Calculated properties

formula  space group  system  method  remark  result
isolated aluminum adatom on the (110) surface of tungsten subjected to 3% tensile biaxial strain  -  -  RPBE  the same calculation in r2SCAN+rVV10 missed its lab check on metal adatoms  Eb of the adatom relative to the free atom (negative = bound) -3.789 eV
cubic CaO  Fm-3m  in shear on (001) along [110], other stresses relaxed  RPBE  the same calculation in r2SCAN missed its lab check  ideal shear strength (ISS) taken as the first peak in true stress 12.1 GPa
hafnon (HfSiO4)  -  beryllium dopant on a silicon site (BeSi)  r²SCAN with HSE06 band edges + a polaron self-interaction correction  -  0–0 transition energy for electron capture starting from charge state -1 5.23 eV; structural relaxation energy after a defect of charge -1 captures an electron 1.36 eV; average phonon energy for electron capture in charge state -1 63 meV; lower limit on the Huang–Rhys factor for electron capture by a center of charge -1 21.7; classical barrier height Eb for radiationless electron capture at defect charge -1 2.75 eV; emission FWHM at 300 K for electron capture in charge state -1 0.75 eV
monoclinic ZrO2  P21/c  N on O's site next to Sc on Zr's site, charge +1, spin 1/2, on the O site with 3 Zr at a mean 2.09 Å, about C1 symmetry, nucleus: Sc with 6 O at 2.06 to 2.27 Å and 1 N at 2.13 Å, part of the defect, 2.13 Å from the atom with the most spin  PBEsol on HSE06 geometries  transition-metal guests' couplings missed their lab check  scandium-45 isotropic hyperfine constant -4.45 MHz; axial ⁴⁵Sc HFC parameter b (A∥ = A_iso + 2b) 1.40 MHz
zinc-blende GaP  -  osmium dopant on a gallium site (OsGa), net spin 1 μB at charge 0 and 2 μB at charge -1  HISS  the spin is unsure; such values missed their lab check  energy released on relaxing charge state 0 from the equilibrium geometry of charge state -1 to its own 0.20 eV; mean number of phonons emitted (Huang–Rhys factor) on relaxing in charge state 0 from the charge -1 geometry 10; effective harmonic phonon energy of the q = 0 potential energy curve in the 0/-1 configuration coordinate diagram 18 meV; energy released on relaxing charge state -1 from the equilibrium geometry of charge state 0 to its own 0.19 eV; mean number of phonons emitted (Huang–Rhys factor) on relaxing in charge state -1 from the charge 0 geometry 9.9; effective harmonic phonon energy of the q = -1 potential energy curve in the 0/-1 configuration coordinate diagram 18 meV
ordered In0.5Ga0.5As  -  gallium recoil atom, CuAu-ordered zinc blende structure, bonded to 4 As, 144-atom cell at 0 K, kicked along [0.79 -1 -0.08], 30° from pointing at a bonded neighbour, on a line that passes 0.6 Å from the Ga atom 4.1 Å ahead  r²SCAN molecular dynamics  not checked against measurements  total formation energy of the relaxed defects left by a recoil of 13.1 eV 4.65 eV; total formation energy of the relaxed defects left by a recoil of 14.3 eV 5.81 eV
In2O3 (Ia-3) with Se on 4.17% of the O sites (1.9×10²¹ cm⁻³)  -  periodic array of neutral dopants, at the undoped r2SCAN lattice, no spin-orbit coupling  r2SCAN meta-GGA  the same calculation in HSE06 missed its lab check; other states lie between the host-like edges  calculated Δ(EC − EV) on doping for the host-like band edges 0.224 eV
cubic Y2O3  Ia-3  zirconium dopant on an yttrium site (ZrY), charge 0, spin 1/2, on the Y site with 6 O at a mean 2.28 Å, about C3 symmetry, nucleus: O with 1 Zr at 2.25 Å and 3 Y at 2.29 to 2.33 Å, 2.25 Å from the atom with the most spin, mean of 3 alike  DD-PBE0 on HSE06 geometries  -  isotropic hyperfine parameter a for ¹⁷O -2.84 MHz; anisotropic ¹⁷O hyperfine coupling constant b (A∥ = a + 2b) -1.44 MHz; e²qQ/h for ¹⁷O -1.07 MHz; Voronoi atomic spin population ρ 0.016 electrons
Si on Hf's site near the interface of Hf0.5Zr0.5O2/SiO2 on Si(001)  -  0.8 Å into the amorphous SiO2 from interface 2, the first interface of SiO2 with Hf0.5Zr0.5O2, at a site bonded to 5 O, Fermi level at the VBM of Si, against Si and hcp Hf  HISS  one site in one model; includes a wider rearrangement of the stack; not converged with the cell's size; a hybrid's energy for a metal is a doubtful reference; not checked against measurements  formation energy for a defect charge of 0 2.61 eV
orthorhombic Pd3Be  Cmcm  averaged over orientations, single crystal with fully diffuse surfaces  RPBE + a Boltzmann size-effect model  not checked against measurements; its bulk resistivity comes from a calculation that missed its lab check  resistivity at 295 K for a film thickness of 5 nm 18.4 uOhm cm; resistivity at 295 K for a film thickness of 10 nm 12.8 uOhm cm; resistivity at 295 K for a film thickness of 20 nm 9.64 uOhm cm; resistivity at 295 K for a film thickness of 50 nm 7.66 uOhm cm
(101) surface of α-cristobalite SiO2 with a single-silanol density of 4.9 nm⁻²  -  C atom (in C7H9Mn; bonded to 3 H and C) of the adsorbed product of the step O-H* + Mn(EtCp)2 → O-Mn(EtCp)* + EtCpH, coverage 0.61 per nm²  r²SCAN+rVV10  the product may have lower forms  bond length d(C-H) 1.09 Å; bond length d(C-C) 1.53 Å; vertical distance above the highest heavy atom of the adsorbate-free surface 1.4 Å
baddeleyite-type HfO2  -  barium-sulfur pair (BaHf–SO), charge -1, spin 1/2, on the O site with 3 Hf at a mean 2.08 Å, about C1 symmetry, nucleus: Ba with 6 O at 2.36 to 2.61 Å and 1 S at 2.97 Å, part of the defect, 2.97 Å from the atom with the most spin  r²SCAN on HSE06 geometries  this charge is never the stable one; the isotropic part lacks core polarization  isotropic ¹³⁷Ba hyperfine coupling a 54.7 MHz; anisotropic ¹³⁷Ba hyperfine parameter b (A∥ = a + 2b) 20.0 MHz